DFT results

formula  space group  case  method  remark  E_form [eV]
cubic Ca3Ga4Ru4  I-43m  neutral Ca-on-Ru antisite, 33-atom cell, from the pure elements  optB88-vdW  doubtful: it includes the strain energy of another functional's geometry  1.46
Mg2YSnN  P4/mmm  neutral Mg interstitial, 30-atom cell, from the pure elements  PET-OMat-S (machine-learned potential)  -  2.71
rhombohedral La2Rh9Sr  R-3m  neutral Rh vacancy (site 3 of 3), 36-atom cell, from the pure elements  PET-OMAD-S (machine-learned potential)  -  1.49
MgCrO4  C2/m  neutral O interstitial, 24-atom cell, from the pure elements  DFT-PBEsol  -  1.38
monoclinic Cl8Hg2PdRb2  C2/m  neutral Hg vacancy, 26-atom cell, from the pure elements  hybrid DFT (HSE06)  -  2.05
Y4RuIr  C2/c  neutral Y vacancy (12-fold site), 24-atom cell, from the pure elements  DFT (LDA)  doubtful: it includes the strain energy of another functional's geometry  2.88
trigonal B6Nb2Sc  P-31m  neutral Sc vacancy, 54-atom cell, from the pure elements  DFT (LDA)  doubtful: it includes the strain energy of another functional's geometry  4.44
Mo2Ir3B5  Imm2  neutral C interstitial, 50-atom cell, from the pure elements  r2SCAN+SOC  doubtful: it includes the strain energy of another functional's geometry  3.49
tetragonal CdSe2Zn  I-42d  neutral Cd-on-Zn antisite, 32-atom cell, from the pure elements  hybrid DFT (HSE06)  -  0.29
triclinic As5ITe7  P1  neutral As vacancy (site 4 of 5), 26-atom cell, from the pure elements  MACE-MPA-0 (machine-learned potential)  doubtful: it includes the strain energy of another functional's geometry  0.98
orthorhombic Al4CuRuW2  Pmm2  neutral Al vacancy (next to 6 Al, 2 Ru and 4 W), 32-atom cell, from the pure elements  r2SCAN+SOC  -  2.56
monoclinic CaClFeO2  C2/m  neutral Ca-on-Fe antisite, 30-atom cell, from the pure elements  DFT-PBEsol  not the ground state  -3.41
RuSn  Pm-3m  neutral H interstitial, 32-atom cell, Sn-rich  revTPSS  doubtful: it includes the strain energy of another functional's geometry  1.30
trigonal Ag3C6CdN6Rb  P312  neutral Li in an interstitial position, 34-atom cell, from the pure elements  hybrid DFT (HSE06)  doubtful: it includes the strain energy of another functional's geometry  0.13
Ga6AsSb5  R3  neutral Ga vacancy (site 2 of 4), 24-atom cell, from the pure elements  AM05  doubtful: it includes the strain energy of another functional's geometry  1.79
tetragonal EuRhSi3  I4mm  neutral Si vacancy (5-fold site), 25-atom cell, from the pure elements  DFT-PBEsol  -  2.24